{"compound": "gaseous BF3(OMe2)", "system": "name: (dimethyl ether)trifluoroboron", "method": "r2SCAN-D4//ωB97X-D3(BJ)", "remark": "not checked against measurements", "vertical ionization potential [eV]": 11.57, "adiabatic ionization energy (AIE) with the cation as a loose complex of fragments [eV]": 9.91, "adiabatic EA (anion relaxes to weakly associated fragments) [eV]": 1.11, "E(neutral) − E(anion) at the optimised anion geometry (weakly bound fragments) [eV]": 4.71}
{"compound": "gaseous Mo(PhEt)(CO)2", "system": "name: dicarbonyl(ethylbenzene)molybdenum", "method": "B2GP-PLYP-D3(BJ)//ωB97X-D3(BJ)", "remark": "not checked against measurements", "vertical ionization potential [eV]": 7.12, "adiabatic ionization energy [eV]": 6.93, "vertical electron affinity [eV]": 1.05, "AEA [eV]": 1.31, "E(neutral) − E(anion) at the anion's equilibrium geometry [eV]": 1.47}
{"compound": "gaseous SiF2(OtBu)", "system": "name: (tert-butoxo)difluorosilicon", "method": "PBE0-D3(BJ)//ωB97X-D3(BJ)", "remark": "not checked against measurements", "vertical ionization potential [eV]": 9.00, "adiabatic ionization energy [eV]": 7.53, "vertical electron affinity [eV]": 0.93, "AEA [eV]": 1.83, "E(neutral) − E(anion) at the anion's equilibrium geometry [eV]": 2.76}
{"compound": "gaseous BS", "system": "name: boron monosulfide", "method": "r2SCAN-D4//ωB97X-D3(BJ)", "remark": "not checked against measurements", "vertical ionization potential [eV]": 11.32, "adiabatic ionization energy [eV]": 11.13, "vertical electron affinity [eV]": 1.92, "E(neutral) − E(anion) at the anion's equilibrium geometry [eV]": 2.13}